DFT results

[r2SCAN shifted to the HSE06 gap] AgRuVO6 in C2/c, no. 15: refractive index at long wavelengths = 3.81, electronic permittivity = 14.5, refractive index at 589 nm = 3.50, birefringence at long wavelengths = 0.451, birefringence at 589 nm = 1.397, onset of direct absorption at 1 per μm = 1.24 eV
[r2SCAN+rVV10] Li2TlReBr8 in P-1, no. 2: volume = 28.0 Å³/atom
[r2SCAN shifted to the HSE06 gap] CaAl2C2 in P-3m1, no. 164: calculated onset above band gap = 1.18 eV, onset of direct absorption at 10 per μm = 2.87 eV, direct absorption at 589 nm = 0.00 per μm, efficiency of an ideal solar cell 0.5 μm thick by direct absorption = 3.8 %
[r2SCAN+rVV10] Sb5Se in Imm2, no. 44: states at the Fermi level = 0.50 per eV per atom